DFT results

| Formula | Symmetry | Theory | Remark | Result |
|---|---|---|---|---|
| scheelite-type BaWO4 | I41/a | r2SCAN | - | stabilization energy due to electron self-trapping 1.01 eV; depth of the electron polaron state below the conduction band minimum 2.56 eV; depth of the self-trapped electron level on W 2.56 eV |
| rubidium molybdenum oxide Rb<sub>2</sub>Mo<sub>2</sub>O<sub>7</sub> | C2/c | r2SCAN | - | stabilization energy due to electron self-trapping 0.72 eV; depth of the electron polaron state below the conduction band minimum 1.83 eV; depth of the self-trapped electron level on Mo 1.83 eV |
| strontium bismuth indium oxide Sr<sub>2</sub>BiInO<sub>6</sub> | R-3 | r2SCAN | no self-trapped carrier was found | stabilization energy due to electron self-trapping 0.00 eV |
| ZrMo2O8 | Pmn21 | r2SCAN | - | stabilization energy due to electron self-trapping 0.44 eV; depth of the electron polaron state below the conduction band minimum 1.56 eV; depth of the self-trapped electron level on Mo 1.56 eV |
| Rb<sub>2</sub>GeTeO<sub>6</sub> | R3 | r2SCAN | - | stabilization energy due to electron self-trapping 0.37 eV; depth of the electron polaron state below the conduction band minimum 1.76 eV |
| RbNbB<sub>2</sub>O<sub>6</sub> | Cm | r2SCAN | - | stabilization energy due to electron self-trapping 1.01 eV; depth of the electron polaron state below the conduction band minimum 2.12 eV; depth of the self-trapped electron level on Nb 2.12 eV |
| CsLiWO4 | I-4 | r2SCAN | - | stabilization energy due to electron self-trapping 1.05 eV; depth of the electron polaron state below the conduction band minimum 2.77 eV; depth of the self-trapped electron level on W 2.77 eV |
| potassium aluminum molybdenum oxide KAlMo<sub>2</sub>O<sub>8</sub> | P-3m1 | r2SCAN | - | stabilization energy due to electron self-trapping 0.86 eV; depth of the electron polaron state below the conduction band minimum 2.02 eV |
| cesium scandium molybdenum oxide CsScMo<sub>2</sub>O<sub>8</sub> | P-3m1 | r2SCAN | - | stabilization energy due to electron self-trapping 0.51 eV; depth of the electron polaron state below the conduction band minimum 1.54 eV; depth of the self-trapped electron level on Mo 1.54 eV |
| potassium vanadium oxide K<sub>3</sub>VO<sub>4</sub> | P2<sub>1</sub>3 | r2SCAN | - | stabilization energy due to electron self-trapping 1.23 eV; depth of the electron polaron state below the conduction band minimum 2.59 eV; depth of the self-trapped electron level on V 2.59 eV |
| Rb2NaVO4 | P21/m | r2SCAN | - | stabilization energy due to electron self-trapping 0.89 eV; depth of the electron polaron state below the conduction band minimum 2.00 eV; depth of the self-trapped electron level on V 2.00 eV |
| cesium sodium molybdenum oxide CsNaMoO<sub>4</sub> | I-4 | r2SCAN | - | stabilization energy due to electron self-trapping 0.97 eV; depth of the electron polaron state below the conduction band minimum 2.16 eV; depth of the self-trapped electron level on Mo 2.16 eV |